Calculated properties

According to DFT (PBEsol), the (11-20) surface of CoNiAs2 (P-3m1) (5.4 Å film) has a work function of 4.94 eV.
According to PET-OMat-S (machine-learned potential), the (0001) surface of D019 MgCd3 (P63/mmc) (12.6 Å film) has a surface energy of 0.36 J/m².
According to r2SCAN meta-GGA, the (100) GeSiO4 surface (P-421m) (8.7 Å thick film) has an ionization energy of 8.85 eV.
At the MACE-MPA-0 (machine-learned potential) level, a neutral cobalt vacancy (V(Co)) in ScCoTe (P-43m) (24-atom supercell, elemental reference states) shows a formation energy of 0.39 eV.
According to r²SCAN+rVV10, a sheet of InGaTe2 (P63mc) (1 layer) (remark: doubtful) has an ionization energy of 5.55 eV.
According to DFT (PBEsol), a neutral O interstitial in Os (P63/mmc) (36-atom cell) has a largest shift of a host atom of 0.370 Å.
At the SevenNet-l3i5 (machine-learned potential) level, Ta2AsP (P-6m2) (remark: without LO-TO splitting) shows a highest zone-center phonon of 342 cm⁻¹.
At the PBE+D3(BJ) level, Mg4Cd2SSe2Te3 (Cm) shows an electron effective mass of 0.18 electron masses.
According to WC, nitrogen on the oxygen site (N(O)) in a sheet of magnesium titanate (site fraction 1/18) has a net spin moment of the cell of 1 μB and a largest spin moment on one atom of 0.267 μB.
According to DFT-LDA, the (100) Ti2VMoN2 surface (Imm2) (6.0 Å thick film) has a work function of 3.78 eV.
At the mBJ level, tin on the gallium site (Sn(Ga)) in CuAu-ordered GaAlAs2 (P-4m2) (site fraction 1/8) shows a calculated widest gap near the Fermi level of 1.461 eV and a calculated gap between filled and empty levels of 0.000 eV.
According to r2SCAN meta-GGA, Sc4As3P (Pm-3m) has a formation energy of -1.63 eV per atom.
At the DFT (PBE) level, a neutral oxygen interstitial (O(i)) in ruthenium(IV) oxide (P42/mnm) (Ru-rich limit, 24-atom supercell) (remark: doubtful: it includes the strain energy of another functional's geometry) shows a formation energy of 4.87 eV.
According to DFT (PBE), PbSi2Ge3 (P3m1) has a density of states within about 0.4 eV of the Fermi level of 0.159 states/eV per atom.
According to DFT (PBEsol), a neutral strontium vacancy (V(Sr)) in SrCu2O3 (Cmmm) (36-atom supercell, elemental reference states) has a formation energy of 5.97 eV.
At the LAK level, a neutral Nb vacancy in TiNbO4 (Cmmm) (24-atom cell, from the pure elements) (remark: doubtful: it includes the strain energy of another functional's geometry) shows a formation energy of 4.24 eV.